First-principles data

Heusler HfNi₂Al by PBEsol -> lattice parameter a 6.023 Å, mass density 9.817 g cm⁻³, nearest-neighbor distance averaged over all atoms 2.608 Å, minimum atomic pair distance r_min 2.608 Å [observed: a = 6.081 Å (Cu2MnAl type)]
ordered Ga₀.₈₇₅Al₀.₁₂₅Se (P3m1), neutral missing gallium atom (site 7 of 7), periodic cell with 48 atoms by LDA -> calculated highest occupied to lowest unoccupied eigenvalue gap 0.000 eV